Within rVV10, Hf2 Se3 Te3 Ti1 (P3m1) (at 1.5 GPa) (remark: without LO-TO splitting) is found to have a highest zone-center phonon of 256 cm⁻¹. CaAl2Si2-type BaCd2As2 (at 0.5 GPa) was studied in r2SCAN meta-GGA (remark: without LO-TO splitting), where its highest zone-center phonon equals 165 cm⁻¹. MgCN2 (P63/mmc) (+2.25% shear strain between [1-100] and [0001]) was studied in r2SCAN meta-GGA (remark: without LO-TO splitting), where its highest zone-center phonon equals 2288 cm⁻¹. Within DFT (PBEsol), La4Se3SCl4 (Pm) (+2.4% biaxial strain in the (001) plane) (remark: without LO-TO splitting) is found to have a highest zone-center phonon of 241 cm⁻¹. Sr2Au2ZnSi5 (strontium gold zinc silicide) (Amm2) (-0.5% uniaxial strain along [100]) was studied in r2SCAN meta-GGA (remark: without LO-TO splitting), where its highest zone-center phonon equals 351 cm⁻¹. Pt4AgTiCu4 intermetallic (Pmmm) (at 10 GPa) was studied in r2SCAN meta-GGA (remark: without LO-TO splitting), where its highest zone-center phonon equals 286 cm⁻¹. PbGe3Si (Imm2) (-1.5% uniaxial strain along [010]) was studied in DFT (PBEsol) (remark: without LO-TO splitting), where its highest zone-center phonon equals 415 cm⁻¹. Within DFT (PBEsol), HgZnTe2 (mercury zinc telluride) (P-4m2) (+1.5% biaxial strain in the (001) plane) (remark: without LO-TO splitting) is found to have a highest zone-center phonon of 170 cm⁻¹. RaAu2Br6 (Immm) (on the lattice of RaAu2Cl6) was studied in PET-MAD-S 1.6 (machine-learned potential) (remark: without LO-TO splitting), where its highest zone-center phonon equals 270 cm⁻¹. Al2 As1 In2 P1 Sb2 (Cm) (-1% uniaxial strain along [100]) was studied in DFT (PBEsol) (remark: without LO-TO splitting), where its highest zone-center phonon equals 353 cm⁻¹. Within r2SCAN meta-GGA, FeNiSi2 (iron nickel silicide) (P4/mmm) (remark: without LO-TO splitting) is found to have a highest zone-center phonon of 368 cm⁻¹. N1 S2 (Im-3) was studied in r2SCAN+D3(BJ) (remark: without LO-TO splitting), where its highest zone-center phonon equals 1273 cm⁻¹. Within r2SCAN meta-GGA, Heusler ScCo2Sn (remark: without LO-TO splitting) is found to have a highest zone-center phonon of 265 cm⁻¹. BaCrF6 (barium chromium fluoride) (R-3m) (at 8 GPa) was studied in DFT (PBEsol) (remark: without LO-TO splitting), where its highest zone-center phonon equals 647 cm⁻¹. Within PET-OMAD-S (machine-learned potential), MgCdSe2 (magnesium cadmium selenide) (I-42d) (remark: without LO-TO splitting) is found to have a highest zone-center phonon of 282 cm⁻¹. Within r2SCAN meta-GGA, FeB2 (Pnma) (at 5 GPa) (remark: without LO-TO splitting) is found to have a highest zone-center phonon of 963 cm⁻¹.